crystal, symmetry, system, theory, enthalpy of formation [eV atom⁻¹]
PtSn₂O₆, Pnnm, nonmagnetic calculation, r2SCAN, -1.38